Computed values

1. Ti3IrN (Pm-3m): r2SCAN meta-GGA calculated E_g 0.00 eV
2. RbCdPuBr6 (P-31c): HSE06 hybrid DFT calculated E_g 3.45 eV
3. KCr2HfO8 (C2/m): HSE06 hybrid DFT calculated E_g 0.24 eV
4. SrMnNiAs2 (I-4m2): HSE06 hybrid DFT calculated E_g 0.00 eV
5. Co2Ni9Pd (P4/mmm): HSE06 hybrid DFT calculated E_g 0.00 eV
6. Mn2PdCl8 (C2/m): HSE06 hybrid DFT calculated E_g 1.95 eV
7. TlThF5 (P21/c): HSE06 hybrid DFT calculated E_g 5.88 eV
8. Fe3Ni6Ga (P21/m): r2SCAN meta-GGA calculated E_g 0.00 eV
9. Mg3MnAu6 (P21/m): r2SCAN meta-GGA calculated E_g 0.00 eV
10. Li3AtBr2 (Cc): HSE06 hybrid DFT calculated E_g 4.67 eV
11. CH2N4 (P1): HSE06 hybrid DFT calculated E_g 6.53 eV
12. Cs2MgZn2Se4 (C2/m): HSE06 hybrid DFT calculated E_g 3.21 eV
13. Hf3SiO8 (P-43m): GW (G0W0@r2SCAN) calculated E_g 6.57 eV
14. CsRbSnCl4 (I4mm): HSE06 hybrid DFT calculated E_g 2.07 eV
15. C10H18O4 (P21/c): HSE06 hybrid DFT calculated E_g 6.97 eV
16. PbMnGe2Cl8 (P-1): HSE06 hybrid DFT calculated E_g 4.12 eV